## fluorine-terminated m-ZrO2(-111) with a F surface density of 18.0 nm⁻², reaction Zr* + PEt3(g) → Zr(PEt3)* at a top Zr atom (originally bonded to 6 F; already out on the surface, 6.4 Å from its lattice site), after surface restructuring, in a cell of 1.33 nm²
RPBE//r2SCAN+rVV10 results
remark: not checked against measurements; a state may be metastable; the surface has many rebuilt forms, and lower ones may exist; the surface is metastable, as it has a lower form
reaction energy of the ligand uptake step: -0.25 eV